Crystal; Symmetry; Case; Theory; Remark; Result
C3H3O3N7; P-1; substitutional B impurity at the C site; the study of a defect (r2SCAN+rVV10, against HSE06's band edges); -; ΔEf of the defect at midgap under optimal growth conditions for its formation 1.69 eV
KYTe2; R-3m; (0001) face; r2SCAN meta-GGA; -; E_surf 0.42 J m⁻²
A15 Nb3Au; -; (110) face; r2SCAN+rVV10; -; E_surf 2.83 J m⁻²
Mg2GaPN4; Pmn21; -; HSE06 hybrid DFT; -; calculated band-gap energy 4.07 eV
LaNi2P2; I4/mmm; (103) face, treated as non-magnetic; DFT (PBEsol); -; E_vac − EF 3.57 eV
ZnInSbTe; R3m; -; r2SCAN+rVV10; -; "density ρ 5.63 g/cm3; ΔE vs. competing phases 44 meV per atom; atomization energy per atom 2.71 eV/atom"
MgCdSn2P4; I-4; -; TASK; -; calculated direct–fundamental bandgap difference (TASK) 0.00 eV
vaterite-type gadolinium borate; C2/c; (010) face; r2SCAN meta-GGA; -; E_surf 0.86 J m⁻²
half-Heusler MgCuSb; -; (110) face; RPBE; -; Cl adsorption energy (RPBE) -1.583 eV
Zr5Si4; Pnma; -; r2SCAN meta-GGA; -; net spin moment 0.00 μB per atom
Hf5Si4; P41212; P at an interstitial site; r2SCAN meta-GGA; -; "binding energy of an extra phosphorus atom to the host lattice -0.59 eV; volume change on inserting one P atom 16.9 Å³; M_tot(host cell + one P atom) − M_tot(host cell) 0.00 Bohr magnetons"
Ca2ScPt7As3; I-4m2; (001) face; RPBE; on the Ca side of (001); activation barrier Ea for dissociating gaseous O2 on the surface, calculated with the RPBE functional 0.00 eV
Li5GaGe2O8; Cc; -; HSE06 hybrid DFT; -; volume per atom 10.6 Å³/atom
Pb2HfTiO6; I4mm; -; r2SCAN+U; -; calculated smallest direct gap 3.22 eV
WFe3Al2; Cmmm; -; r2SCAN meta-GGA; -; E_f -0.09 eV/atom
Sc3SbTe2; R3m; no spin; r2SCAN+rVV10; -; "density ρ 5.58 g/cm3; atomization energy per atom 4.70 eV/atom; N(EF) 0.463 per eV per atom"